First-principles data

Hf3ZrO8 (space group #2) / HSE06 (remark: doubtful: it includes the strain energy of another functional's geometry) / energy relative to the Pmm2 order -0.124 meV/atom
TaMo3As4 (space group Fmm2) / PBEsol (remark: doubtful: it includes the strain energy of another functional's geometry) / energy relative to the Pmm2 order 0.299 meV/atom
W2S3Se (space group P2/m) / PBE+D3(BJ) / energy relative to the Pmm2 order -1.605 meV/atom
BST 50/50 (space group #225) / LDA (remark: doubtful: the cells may differ in a second way, such as a distortion that only some of them made, so their differences needn't come from the stated change) / energy relative to the Pmm2 order 6.313 meV/atom
BaSrZr2O6 (space group Amm2) / HSE06 (remark: doubtful: it includes the strain energy of another functional's geometry) / energy relative to the Pmm2 order -3.355 meV/atom
In4PAs3 (space group #42) / GFN1-xTB (tight binding) / energy relative to the Pmm2 order -1.814 meV/atom
Pb2ZrSnO6 (space group Amm2) / PBEsol / energy relative to the Pmm2 order -9.386 meV/atom
InGaAl2N4 (space group #39) / LDA (remark: doubtful: it includes the strain energy of another functional's geometry) / energy relative to the Pmm2 order 0.102 meV/atom
Sn3GeO8 (space group #65) / PBE / energy relative to the Pmm2 order -10.91 meV/atom
PbHg2ZnTe4 (space group #38) / PBE+D3(BJ) (remark: doubtful: it includes the strain energy of another functional's geometry) / energy relative to the Pmm2 order 31.73 meV/atom
Pb2HfSnO6 (space group #38) / PBEsol / energy relative to the Pmm2 order -7.898 meV/atom
Ga3AlP2Sb2 (space group #24) / PBE+D3(BJ) (remark: doubtful: it includes the strain energy of another functional's geometry) / energy relative to the Pmm2 order -0.017 meV/atom
W3MoSe8 (space group #63) / GFN1-xTB (tight binding) / energy relative to the Pmm2 order 2.179 meV/atom
InGaAsSb (space group #6) / PBE / energy relative to the Pmm2 order 2.810 meV/atom
In2AlGaAs3Sb (space group #38), Amm2-ordered, unlike-pair fraction 50% / AM05 (remark: doubtful: it includes the strain energy of another functional's geometry) / energy relative to the Pmm2 order 8.351 meV/atom
MgHg2ZnSe4 (space group #121) / LAK (remark: doubtful: it includes the strain energy of another functional's geometry) / energy relative to the Pmm2 order 1.408 meV/atom
YSc2AlN4 (space group C2) / WC (remark: doubtful: it includes the strain energy of another functional's geometry) / energy relative to the Pmm2 order -36.76 meV/atom
GaAlPBi (space group Ima2) / LDA (remark: doubtful: it includes the strain energy of another functional's geometry) / energy relative to the Pmm2 order 11.19 meV/atom
Sc2AlInN4 (space group Pmmm) / PBE (remark: doubtful: it includes the strain energy of another functional's geometry) / energy relative to the Pmm2 order -13.41 meV/atom
InGaPSb (space group #46) / PBEsol+D3 / energy relative to the Pmm2 order 2.966 meV/atom
In2PSb (space group #115), P-4m2-ordered, unlike-pair fraction 50% / LAK (remark: doubtful: it includes the strain energy of another functional's geometry) / energy relative to the Pmm2 order 0.045 meV/atom
Ba2ScTaO6 (space group #123), P4/mmm-ordered, unlike-pair fraction 33% / SCAN (remark: doubtful: it includes the strain energy of another functional's geometry) / energy relative to the Pmm2 order 0.509 meV/atom
Ga3AlP2As2 (space group #24) / GFN1-xTB (tight binding) / energy relative to the Pmm2 order -3.308 meV/atom
LiNbSO (space group Imm2) / PBE / energy relative to the Pmm2 order -92.00 meV/atom